α-Al2O3, (V_Al–Ca_Al) defect complex, charge -2, atom: Ca with 7 O at 2.12 to 2.89 Å, part of the defect
functional: HSE06 ΔSCF on r2SCAN geometries
remark: such values missed their lab check, which had only other elements
Ca 2p BE shift referenced to the calcium-on-aluminum defect with charge -1: 0.71 eV